crystal & space group & functional & E_g,dir − E_g (HSE06+SOC) [eV] & decrease in the HSE06 bandgap on including SOC [eV] \\
\hline
HgZn3Te4 & P-43m & HSE06 with spin-orbit coupling & 0.00 & 0.31 \\
HfZr2N4 & Cmcm & HSE06 with spin-orbit coupling & 0.24 & 0.00 \\
Si2TeS & P21/m & HSE06 with spin-orbit coupling & 0.12 & 0.01 \\
γ-sulfur trioxide trimer & Pna21 & HSE06 with spin-orbit coupling & 0.00 & 0.00 \\
MgIn2Te4 & I-4 & HSE06 with spin-orbit coupling & 0.00 & 0.31 \\
KGaTe2 & I-42d & HSE06 with spin-orbit coupling & 0.00 & 0.15 \\
AgInSnSe4 & I-4 & HSE06 with spin-orbit coupling & 0.00 & 0.12 \\
Ge2Sb2Se5 & P-3m1 & HSE06 with spin-orbit coupling & 0.00 & 0.08 \\
K2GeH6 & Fm-3m & HSE06 with spin-orbit coupling & 0.53 & 0.00 \\
Ag2CdSiS4 & Pc & HSE06 with spin-orbit coupling & 0.06 & 0.01 \\
wollastonite-type calcium metagermanate & - & HSE06 with spin-orbit coupling & 0.13 & 0.00 \\
α-SnS & Pnma & HSE06 with spin-orbit coupling & 0.30 & 0.02 \\
zinc-blende AlAs & F-43m & HSE06 with spin-orbit coupling & 0.85 & 0.11 \\
K2LiGaAs2 & Cmce & HSE06 with spin-orbit coupling & 0.03 & 0.06 \\
BiInS2 & Pmc21 & HSE06 with spin-orbit coupling & 0.08 & 0.47 \\
pyrochlore yttrium hafnate & - & HSE06 with spin-orbit coupling & 0.00 & 0.08 \\